When H3O⁺-promoted hydrolysis of the Si–H bond of Si(OH)3-H in aqueous acid (extra explicit waters: 3, etchant: 1 M, mechanism: associative) is calculated with PBE0-D3(BJ)/SMD//B3LYP-D4 (remark: this method missed its lab check; in ωB97M-V/SMD it lies below a neighboring minimum, so is no barrier from that side; a structure keeps a stray imaginary mode; probably too high, as the hydronium must stay beside the bond), the relative free energy of the second transition structure (H transfer) at 25 °C, with the sum of the isolated reactants set to zero is 62.3 kJ mol⁻¹.

When the ethylenediamine-assisted Si–O hydrolysis step in the aqueous etching of SiO2 (modeled by the Si(OSiH3)3-OH cluster) (extra explicit waters: 3, etchant: 1 M, mechanism: associative) is calculated with LC-ωPBE-D3(BJ)/SMD//B3LYP-D4 (remark: this method missed its lab check; in ωB97M-V/SMD it lies below a neighboring minimum, so is no barrier from that side), the relative free energy of the second transition structure (H transfer) at 25 °C, with the sum of the isolated reactants set to zero is 33.3 kJ mol⁻¹.

We ran ωB97M-V/C-PCM//B3LYP-D4 on Si–Cl bond scission by HF2⁻(aq) in the Si(SiH3)3–Cl cluster representing a halogen-etched Si surface (no explicit water beyond the model, etchant concentration 1 mol·L⁻¹, associative mechanism) (remark: this method missed its lab check; no saddle was found, so a constrained structure stands in for it; with so few waters the separated reactants lie too high, so the etchant seems too reactive) and found that its Gibbs free energy of TS2 (Si–Cl bond cleavage) relative to the separated reactants at 25 °C is -28.4 kJ mol⁻¹.

We ran ωB97M-V/C-PCM//B3LYP-D4 on the B-O bond-breaking step in the acid hydrolysis of borosilicate glass by aqueous H3O⁺ (cluster model B(OH)2-OSi(OH)3) (extra explicit waters: 6, etchant: 1 M, mechanism: associative) (remark: this method missed its lab check; in ωB97M-V/SMD it lies below a neighboring minimum, so is no barrier from that side; probably too high, as the hydronium must stay beside the bond) and found that its relative Gibbs energy of TS2 (2 H transfers, 25 °C, separated reactants = 0) is 56.2 kJ mol⁻¹ and its Gibbs free energy of TS3 (B-O bond cleavage and H transfer) relative to the separated reactants at 25 °C is 61.2 kJ mol⁻¹.

We ran ωB97M-V/SMD//B3LYP-D4 on the aqueous oxidation of the Ge-Ge bond of GeH2(OH)-GeH3 (a cluster model of germanium) by peracetic acid with HF (3 further explicit waters, etchant at 1 mol/L, its parts already together, multistep oxidation) (remark: this method missed its lab check; probably too high, as this functional overestimates saddles with a long O-O bond) and found that its free energy of the second transition state (formation of the Ge-O bond, cleavage of the Ge-Ge and O-O bonds and 2 hydrogen transfers) with respect to the isolated reactants at 25 °C is 110.2 kJ mol⁻¹.

When the aqueous cleavage of the Si-O bond of Si(OH)3-OC(O)CH3 (a cluster model of deposited SiO2) by water (3 further explicit waters, in pure water, associative path) is calculated with LC-ωPBE-D3(BJ)/SMD//B3LYP-D4 (remark: this method missed its lab check; no saddle was found, so a constrained structure stands in for it), the G(TS2) − G(separated reactants) for Si–O bond breaking with H transfer at 25 °C is 43.5 kJ mol⁻¹.

We ran ωB97M-V/SMD//B3LYP-D4 on the aqueous-phase Ge–Ge cleavage reaction of GeH2(GeH3)-GeH3 (a cluster model for Ge) with F⁻ (2 extra explicit H2O, [etchant] = 1 M, direct route, no adduct) (remark: this method missed its lab check; no saddle was found, so a constrained structure stands in for it) and found that its ΔG‡(TS2) with respect to the separated reactants for Ge–O bond formation at 25 °C is 124.3 kJ mol⁻¹.

We ran r2SCAN-D4/SMD//B3LYP-D4 on the aqueous cleavage of the B-O bond of BF2-OSi(OH)3 (a cluster model of borosilicate glass) by H3PO4 (3 further explicit waters, etchant at 1 mol/L, associative path) (remark: this method missed its lab check; no saddle was found, so a constrained structure stands in for it) and found that its G(TS2) − G(separated reactants) for B–O bond breaking with H transfer at 25 °C is 32.4 kJ mol⁻¹.

When aqueous-phase scission of the scandium–oxygen bond in Sc(OH)2(H2O)-OSc(OH)2(H2O) (a molecular model for Sc2O3) by H3PO4 (1 M etchant, 3 more waters treated explicitly, bond from the metal to the incoming group forms first) is calculated with r2SCAN-D4/SMD//B3LYP-D4 (remark: this method missed its lab check; includes the metal's uptake of water; the metal may hold too few waters; forms with a further bridge, which can be much lower, were left out), the G(TS2) − G(separated reactants) for Sc–O bond breaking with H transfer at 25 °C is -119.7 kJ mol⁻¹.

We ran LC-ωPBE-D3(BJ)/SMD//B3LYP-D4 on the aqueous cleavage of the Si-O bond of Si(OH)F2-OH by HF2⁻ with NH4⁺ (3 additional explicit water molecules, 1 M preassociated etchant, associative pathway) (remark: this method missed its lab check; in ωB97M-V/SMD it lies below a neighboring minimum, so is no barrier from that side) and found that its relative free energy of the second transition structure (H transfer) at 25 °C, with the sum of the isolated reactants set to zero is 5.1 kJ mol⁻¹.

When the aqueous oxidation of the Si-H bond of Si(SiH3)(CH3)(OH)-H (a cluster model of silicon with carbon) by peracetic acid (3 further explicit waters, etchant at 1 mol/L, multistep oxidation) is calculated with r2SCAN-D4/SMD//B3LYP-D4 (remark: this method missed its lab check; in ωB97M-V/SMD it lies below a neighboring minimum, so is no barrier from that side), the relative Gibbs energy of TS2 (2 H transfers, 25 °C, separated reactants = 0) is 68.1 kJ mol⁻¹.

We ran DLPNO-CCSD(T)/CBS//B3LYP-D4 plus ωB97M-V/SMD solvation on Si nitride Si-N scission by HF (SiF3-NHSiH3 cluster, aqueous phase) (extra explicit waters: 2, etchant: 1 M, mechanism: associative) (remark: this method missed its lab check; in ωB97M-V/SMD it lies below a neighboring minimum, so is no barrier from that side) and found that its relative free energy of the second transition structure (H transfer) at 25 °C, with the sum of the isolated reactants set to zero is 19.0 kJ mol⁻¹.

We ran DLPNO-CCSD(T)/CBS//B3LYP-D4 plus ωB97M-V/SMD solvation on water-induced In–P bond scission in aqueous In(OH)2(H2O)-PH2 (a molecular model of InP) (model with 3 extra explicit waters, bond hydrolysis in pure water) (remark: this method missed its lab check; no saddle was found, so a constrained structure stands in for it; includes the metal's uptake of water; the metal may hold too few waters) and found that its Gibbs free energy of TS2 (In–P bond cleavage) relative to the separated reactants at 25 °C is 37.4 kJ mol⁻¹.

We ran LC-ωPBE-D3(BJ)/SMD//B3LYP-D4 on the aqueous-phase attack of the HF2⁻ ion that cleaves the Si–N bond of Si(NHSiH3)2(NH2)-NHSiH3 (a cluster representing silicon nitride) (extra explicit waters: 3, etchant: 1 M, mechanism: associative) (remark: this method missed its lab check; in ωB97M-V/SMD it lies below a neighboring minimum, so is no barrier from that side) and found that its relative Gibbs energy of TS2 (2 H transfers, 25 °C, separated reactants = 0) is 44.4 kJ mol⁻¹.

When the oxidation of the Si-Si bond of Si(OH)2-Si by H2O2 with HCl in water, on an edge of a ten-atom silicon cage capped with H as on a (100) face (cluster model) (3 extra explicit H2O, preassociated etchant at 1 mol/L, multistep oxidation) is calculated with LC-ωPBE-D3(BJ)/SMD//B3LYP-D4 (remark: this method missed its lab check; in ωB97M-V/SMD it lies below a neighboring minimum, so is no barrier from that side), the relative free energy of the second transition structure (H transfer) at 25 °C, with the sum of the isolated reactants set to zero is 56.8 kJ mol⁻¹.

When the aqueous cleavage of the Si-O bond of SiF-O at a bridgehead of the cage Si(OSiH2O)3SiH (a cluster model of SiO2) by HF with H3O⁺ (3 additional explicit water molecules, 1 M preassociated etchant, associative pathway) is calculated with ωB97M-V/C-PCM//B3LYP-D4 (remark: this method missed its lab check; in ωB97M-V/SMD it lies below a neighboring minimum, so is no barrier from that side), the relative free energy of the second transition structure (H transfer) at 25 °C, with the sum of the isolated reactants set to zero is 61.5 kJ mol⁻¹ and the relative Gibbs energy of TS3 (Si-O scission, 25 °C, separated reactants = 0) is 51.8 kJ mol⁻¹.

We ran ωB97M-V/SMD//B3LYP-D4 on the wet-chemical oxidation by H2O2 of the Si-C bond of SiF3-CH2SiH3, a molecular cluster representing SiC or SiCO, in water (multistep oxidation in 1 M etchant with 3 extra explicit solvent waters) (remark: this method missed its lab check; probably too high, as this functional overestimates saddles with a long O-O bond) and found that its Gibbs energy of the second transition state relative to the separated reactants (Si-O forms, C-O forms, Si-C breaks, O-O breaks and H transfer, 25 °C) is 132.3 kJ/mol.

We ran PBE0-D3(BJ)/SMD//B3LYP-D4 on the aqueous cleavage of the Sn-O bond of Sn(OH)-OSnOH (a cluster model of SnO) by HCl (3 further explicit waters, etchant at 1 mol/L, its parts already together, a path on which the metal first binds the new group) (remark: this method missed its lab check; no saddle was found, so a constrained structure stands in for it; includes the metal's uptake of water; the metal may hold too few waters; forms with a further bridge, which can be much lower, were left out) and found that its Gibbs free energy of TS2 (Sn–O bond cleavage) relative to the separated reactants at 25 °C is -101.3 kJ mol⁻¹.

When NH2O⁻ attack in aqueous solution that breaks the Si–Si bond of Si(OH)-Si at a (111)-type corner of a ten-atom silicon cage passivated with hydrogen (extra explicit waters: 3, etchant: 1 M, mechanism: associative) is calculated with r2SCAN-D4/SMD//B3LYP-D4 (remark: this method missed its lab check; no saddle was found, so a constrained structure stands in for it), the ΔG‡ of TS2 (Si–Si scission, 25 °C) measured from the separated reactants is 20.0 kJ mol⁻¹.

When the aqueous-phase attack of the HF2⁻ ion that cleaves the Si–N bond of Si(OH)3-NHSi(NH2)3 (a cluster representing silicon nitride) (extra explicit waters: 3, etchant: 1 M, mechanism: associative) is calculated with ωB97M-V/SMD//B3LYP-D4 (remark: this method missed its lab check; the vibrations don't confirm a saddle), the Gibbs free energy of TS2 (Si–N bond cleavage) relative to the separated reactants at 25 °C is 5.7 kJ mol⁻¹.

We ran ωB97M-V/C-PCM//B3LYP-D4 on the aqueous cleavage of the Si-Br bond of Si(SiH3)3-Br (a cluster model of silicon after a halogen's etch) by HF (6 further explicit waters, etchant at 1 mol/L, associative path) (remark: this method missed its lab check; in ωB97M-V/SMD it lies below a neighboring minimum, so is no barrier from that side) and found that its relative Gibbs energy of TS2 (2 H transfers, 25 °C, separated reactants = 0) is 1.6 kJ mol⁻¹.

When hydrolytic Si–N scission by the acid H3O⁺(aq) in a Si(NH2)2(OH)-NH2 cluster representing silicon nitride (extra explicit waters: 3, etchant: 1 M, mechanism: associative) is calculated with DLPNO-CCSD(T)/CBS//B3LYP-D4 plus ωB97M-V/SMD solvation (remark: this method missed its lab check; in ωB97M-V/SMD it lies below a neighboring minimum, so is no barrier from that side), the relative free energy of the second transition structure (H transfer) at 25 °C, with the sum of the isolated reactants set to zero is -6.9 kJ mol⁻¹ and the free energy at 25 °C of the third activated complex (2 hydrogen transfers) with the separated reactants taken as zero is -1.3 kJ mol⁻¹.

When the cleavage by aqueous HCl of the Sn–N bond in a SnF3-NHSn(OH)3 cluster modeling the oxidized surface of tin nitride (route starting with metal binding of the new group, in 1 M pre-associated etchant with 3 extra explicit solvent waters) is calculated with LC-ωPBE-D3(BJ)/SMD//B3LYP-D4 (remark: this method missed its lab check; no saddle was found, so a constrained structure stands in for it; includes the metal's uptake of water; the metal may hold too few waters; forms with a further bridge, which can be much lower, were left out), the Gibbs free energy of TS2 (Sn–N bond cleavage) relative to the separated reactants at 25 °C is -110.3 kJ mol⁻¹.

We ran r2SCAN-D4/SMD//B3LYP-D4 on the combined attack of HF and H3O⁺ on a GaCl2(H2O)-OGa(OH)2(H2O) cluster representing Ga2O3 with Ga–O bond rupture in aqueous medium (route starting with metal binding of the new group, in 1 M pre-associated etchant with 3 extra explicit solvent waters) (remark: this method missed its lab check; no saddle was found, so a constrained structure stands in for it; includes the metal's uptake of water; the metal may hold too few waters; forms with a further bridge, which can be much lower, were left out) and found that its Gibbs free energy of TS2 (Ga–O bond cleavage) relative to the separated reactants at 25 °C is -29.7 kJ mol⁻¹.

We ran LC-ωPBE-D3(BJ)/SMD//B3LYP-D4 on the aqueous cleavage of the B-O bond of BF2-OSi(OH)3 (a cluster model of borosilicate glass) by HO2⁻ (keeping its O-O bond) (extra explicit waters: 3, etchant: 1 M, mechanism: associative) (remark: this method missed its lab check; in ωB97M-V/SMD it lies below a neighboring minimum, so is no barrier from that side) and found that its relative free energy of the second transition structure (H transfer) at 25 °C, with the sum of the isolated reactants set to zero is -52.5 kJ mol⁻¹.